Calculated properties

gaseous SF4Cl⁺, singlet, cation of: chlorotetrafluorosulfur
functional: ωB97X-D3(BJ)
zero-point energy: 0.447 eV
lowest harmonic wavenumber: 160 cm-1
highest harmonic wavenumber: 1045 cm-1

gaseous Pb(OH)3⁻, singlet, anion of: trihydroxolead
functional: ωB97X-D3(BJ)
zero-point energy: 1.025 eV
lowest harmonic wavenumber: 123 cm-1
highest harmonic wavenumber: 3855 cm-1

gaseous SbHCl⁻, singlet, anion of: chlorohydridoantimony
functional: ωB97X-D3(BJ)
zero-point energy: 0.173 eV

gaseous MoF3(NH2)⁺, doublet, cation of: amidotrifluoromolybdenum
functional: ωB97X-D3(BJ)
zero-point energy: 0.893 eV
lowest harmonic wavenumber: 104 cm-1
highest harmonic wavenumber: 3559 cm-1

gaseous TaCl4(O2CH)⁻, doublet, anion of: tetrachloro(formato)tantalum
functional: ωB97X-D3(BJ)
zero-point energy: 0.786 eV

gaseous Te(OH), name: hydroxotellurium
functional: ωB97X-D3(BJ)
zero-point energy: 0.343 eV

gaseous BHEt2, name: diethylborane
functional: ωB97X-D3(BJ)
zero-point energy: 3.892 eV

gaseous InBr3(OMe2)⁻, doublet, in loosely held pieces, anion of: tribromo(dimethyl ether)indium
functional: ωB97X-D3(BJ)
zero-point energy: 2.251 eV

gaseous Ir(acac)(cod)⁻, doublet, anion of: (acetylacetonato)(1,5-cyclooctadiene)iridium
functional: ωB97X-D3(BJ)
zero-point energy: 8.026 eV

gaseous SiCl3I, name: trichloroiodosilane
functional: ωB97X-D3(BJ)
zero-point energy: 0.183 eV
lowest harmonic wavenumber: 118 cm-1
highest harmonic wavenumber: 625 cm-1

gaseous PFBr2, name: dibromofluorophosphine
functional: ωB97X-D3(BJ)
zero-point energy: 0.146 eV

gaseous SrF2⁻, doublet, anion of: strontium difluoride
functional: ωB97X-D3(BJ)
zero-point energy: 0.057 eV